Calculated properties

Formula	System	Theory	Remark	Saddle-point energy with respect to the gaseous reactant [eV]
RuOF4(ads) → RuF4(ads) + O(ads) on Ru(0001) at a C2H5 precoverage of 4.9 nm⁻²	simulation cell of 1.02 nm² in the surface plane	RPBE//rev-vdW-DF2	the layer has a lower arrangement that the search missed; the saddle has no imaginary mode on a rigid slab; the search may have missed a lower arrangement of the layer; any barrier to entering the layer is left out	-2.16